DFT (PBEsol) gives silicon on the boron site (site 2 of 2) in Al2BAs3 (#156) (1/6 substitution) (remark: doubtful) a total spin magnetic moment of the cell of 0.375 μ_B and a maximum local spin moment of 0.050 μ_B.

DFT (PBE) predicts that titanium vanadium oxide (TiVO4) (#7) has an average volume per atom of 10.4 A^3/atom.

PBEsol+D3(BJ) gives cadmium mercury sulfide (Cd4HgS5) (#160) (remark: doubtful: it includes the strain energy of another functional's geometry) a formation energy from the elements of -0.61 eV atom⁻¹.

DFT (PBEsol) predicts that Sc2ZnAl (Fm-3m) has a lattice parameter along the a axis of 6.659 Å, a mass per unit volume of 4.101 g/cc, a mean nearest-neighbour distance of 2.883 Å and a shortest interatomic distance of 2.883 Å.

r²SCAN+D4 gives a 2D sheet of Sb4SeTe5 a theoretical max. energy gap near E_F of 0.765 eV and a theoretical HOMO-LUMO gap of 0.765 eV.

DFT (PBE) predicts that the (110) surface of MoGeSi (I4mm) (7.0 Å film) has an electron work function of 4.21 eV.

DFT (r2SCAN) predicts that a neutral vacant chromium site (site 1 of 4) in Cr4S3Se3 (#146) (cell size N_atoms = 30) has an avg. 1NN radial relaxation around the defect (+ outward, − inward) of 0.026 Å and a greatest distance moved by any host atom of 0.095 Å.

DFT (PBE) gives Au substituting for Bi in MgBi (P-6m2) (under +1% of biaxial strain in the (0001) plane, 1 in 18) (remark: doubtful: it includes the strain energy of another functional's geometry) a substitution energy of -0.68 eV.

PET-OMAD-S (machine-learned potential) predicts that gallium on the cadmium site (next to 6 Se) in Cd3SSe2 (#164) (1/12 substitution) has a substitution energy of 0.15 eV.

DFT (PBE) predicts that rubidium palladium bismuth arsenide (Rb2PdBiAs) (#38) has a formation energy from the elements of -0.43 eV atom⁻¹.

MACE-MPA-0 (machine-learned potential) gives a neutral Co vacancy in TaNbCo4 (F-43m) (24-atom cell, from the pure elements) a formation enthalpy of 2.12 eV.

PET-MAD-S 1.6 (machine-learned potential) gives Ca3Ag3SbP2 (#189) an incompressibility of 61 GPa.